$\mathrm{Nb_{Hf}}$–$\mathrm{Sr_{Hf}}$ in baddeleyite-type hafnium oxide (charge 0, spin 1/2, about C1 symmetry, nucleus: Nb with 7 O at 1.83 to 2.27 Å, part of the defect, 3.87 Å from the atom with the most spin) was studied in DFT-HSE06 (remark: transition-metal guests' couplings missed their lab check; this charge is never the stable one), where its smallest-magnitude ⁹³Nb A-tensor eigenvalue equals 0.18 MHz, its ⁹³Nb principal hyperfine coupling constant of intermediate magnitude equals -0.50 MHz, its largest-magnitude principal value of the ⁹³Nb hyperfine tensor equals -0.54 MHz and its core-polarisation (CP) term in the isotropic HFCC of niobium-93 equals 0.02 MHz.